Simulation summary

| Crystal | Case | Theory | Remark | C 1s core-electron binding energy (CEBE) from the adsorbate-free substrate's vacuum level on a scale anchored to one measured line [eV] |
|---|---|---|---|---|
| SiO2 (amorphous, dried, strained and exposed Si, free OH: 1.4/nm²) | C atom (bonded to H, N and C; one of 2 alike) of intact adsorbed pyridine, surface concentration Γ = 0.69 nm⁻² | PBEsol ΔSCF on r2SCAN+rVV10 geometries | its lab check passed, but had no case like this; one small patch, and a learned potential made the glass; the surface is metastable, as it has a lower form; less sure, as electrons probably drifted into a level that the hole pulls down | 292.66 |